formula  space group  method  volume [Å3/atom]
MnPt15  Pm-3m  vdW-DF2  17
stannite Cu2CdSnS4  I-42m  PET-OMat-S (machine-learned potential)  22